Calculated properties

Formula, Symmetry, Functional, Result
orthorhombic Na2 Pb1 S4 Sn1, Pmn21, r²SCAN+rVV10, main component Vzz of the EFG tensor at Sn 7.19 ×10²¹ V/m²; EFG asymmetry parameter η at the Sn site 0.64
rhombohedral Cs4 F12 Ga1 Na2 Sc1, R-3m, r²SCAN, main component Vzz of the EFG tensor at Na 0.00 ×10²¹ V/m²; main component Vzz of the EFG tensor at Sc 0.42 ×10²¹ V/m²; EFG asymmetry parameter η at the Sc site 0.00; size of the Sc NMR quadrupolar coupling CQ 2.26 MHz; highest ν_NQR(Sc) 0.483 MHz; main component Vzz of the EFG tensor at Ga -0.99 ×10²¹ V/m²
orthorhombic Ca2 Mn1 Te3, Cmcm, r²SCAN+rVV10, main component Vzz of the EFG tensor at Mn 2.13 ×10²¹ V/m²; EFG asymmetry parameter η at the Mn site 0.45; size of the Mn NMR quadrupolar coupling CQ 17.0 MHz; highest ν_NQR(Mn) 4.92 MHz
Nb2PtSe6, C2/m, r²SCAN+rVV10, main component Vzz of the EFG tensor at Nb 4.83 ×10²¹ V/m²; EFG asymmetry parameter η at the Nb site 0.80; size of the Nb NMR quadrupolar coupling CQ 37.3 MHz; highest ν_NQR(Nb) 5.89 MHz
tetragonal N5 Nb1 Y4, I4, r²SCAN, main component Vzz of the EFG tensor at Y 3.15 ×10²¹ V/m²; EFG asymmetry parameter η at the Y site 0.70; main component Vzz of the EFG tensor at Nb 10.4 ×10²¹ V/m²; EFG asymmetry parameter η at the Nb site 0.00; size of the Nb NMR quadrupolar coupling CQ 80.2 MHz; highest ν_NQR(Nb) 13.4 MHz
hexagonal Ge1 Sb3 Ti5, P63/mcm, r²SCAN, main component Vzz of the EFG tensor at Ge 10.3 ×10²¹ V/m²; EFG asymmetry parameter η at the Ge site 0.00; size of the Ge NMR quadrupolar coupling CQ 48.8 MHz; highest ν_NQR(Ge) 8.13 MHz; main component Vzz of the EFG tensor at Sb -8.41 ×10²¹ V/m²; EFG asymmetry parameter η at the Sb site 0.96
orthorhombic Cr2 Mn1 Si6, C222, r²SCAN, main component Vzz of the EFG tensor at Cr -1.87 ×10²¹ V/m²; EFG asymmetry parameter η at the Cr site 0.75; size of the Cr NMR quadrupolar coupling CQ 6.77 MHz; highest ν_NQR(Cr) 3.68 MHz; main component Vzz of the EFG tensor at Mn 2.18 ×10²¹ V/m²; EFG asymmetry parameter η at the Mn site 0.01
orthorhombic Co1 Si1 Zr1, Pnma, r²SCAN, main component Vzz of the EFG tensor at Zr -3.90 ×10²¹ V/m²; EFG asymmetry parameter η at the Zr site 0.14; size of the Zr NMR quadrupolar coupling CQ 16.6 MHz; highest ν_NQR(Zr) 4.96 MHz; main component Vzz of the EFG tensor at Co 3.75 ×10²¹ V/m²; EFG asymmetry parameter η at the Co site 0.82
monoclinic Br3 Cl2 In5, C2/m, r²SCAN+rVV10, main component Vzz of the EFG tensor at Cl 0.54 ×10²¹ V/m²; EFG asymmetry parameter η at the Cl site 0.05; size of the Cl NMR quadrupolar coupling CQ 1.07 MHz; highest ν_NQR(Cl) 0.533 MHz
orthorhombic Ga4 Pd5 Sr2, Fmmm, r²SCAN, main component Vzz of the EFG tensor at Sr -3.81 ×10²¹ V/m²; EFG asymmetry parameter η at the Sr site 0.74; size of the Sr NMR quadrupolar coupling CQ 28.1 MHz; highest ν_NQR(Sr) 4.47 MHz; main component Vzz of the EFG tensor at Ga -8.56 ×10²¹ V/m²; EFG asymmetry parameter η at the Ga site 0.42
hexagonal Ge1 Sr1 Zn1, P63/mmc, r²SCAN, main component Vzz of the EFG tensor at Sr -0.97 ×10²¹ V/m²; EFG asymmetry parameter η at the Sr site 0.00; size of the Sr NMR quadrupolar coupling CQ 7.17 MHz; highest ν_NQR(Sr) 1.20 MHz; main component Vzz of the EFG tensor at Zn 11.2 ×10²¹ V/m²; EFG asymmetry parameter η at the Zn site 0.00
monoclinic Hf1 N5 Ti5, C2/m, r²SCAN, main component Vzz of the EFG tensor at Hf -4.09 ×10²¹ V/m²; EFG asymmetry parameter η at the Hf site 0.55; size of the Hf NMR quadrupolar coupling CQ 334 MHz; highest ν_NQR(Hf) 69.2 MHz
tetragonal Al2 La1 Ni1 Rh1, P4/nmm, r²SCAN, main component Vzz of the EFG tensor at La -1.59 ×10²¹ V/m²; EFG asymmetry parameter η at the La site 0.00; size of the La NMR quadrupolar coupling CQ 7.92 MHz; highest ν_NQR(La) 1.70 MHz; main component Vzz of the EFG tensor at Ni -1.04 ×10²¹ V/m²; EFG asymmetry parameter η at the Ni site 0.00
monoclinic Pt4 Rh1 Ta1, C2/m, r²SCAN, main component Vzz of the EFG tensor at Ta 8.02 ×10²¹ V/m²; EFG asymmetry parameter η at the Ta site 0.56; size of the Ta NMR quadrupolar coupling CQ 615 MHz; highest ν_NQR(Ta) 128 MHz; main component Vzz of the EFG tensor at Rh 2.80 ×10²¹ V/m²; EFG asymmetry parameter η at the Rh site 0.39
tetragonal C1 La2 Ni1 Pd1, P4/mmm, r²SCAN, main component Vzz of the EFG tensor at C -2.55 ×10²¹ V/m²; EFG asymmetry parameter η at the C site 0.00
Na2Fe(PO4)F, Pbcn, r²SCAN+U, main component Vzz of the EFG tensor at Fe 18.0 ×10²¹ V/m²; EFG asymmetry parameter η at the Fe site 0.20; main component Vzz of the EFG tensor at P -1.99 ×10²¹ V/m²; EFG asymmetry parameter η at the P site 0.69